A vacant Si site in chalcopyrite-type BeSiP2 was studied in r2SCAN with HSE06 band edges (remark: further charges may be stable), where its unpaired electrons (charge +2) equals 0.00, its unpaired electrons (charge +1) equals 1 and its unpaired electrons (charge 0) equals 0.00. Within r2SCAN with HSE06 band edges, a Sn substitutional on Ta in B-Ta2O5 (space group C2/c) (remark: further charges may be stable) is found to have a unpaired electrons (charge 0) of 1 and a unpaired electrons (charge -1) of 0.00.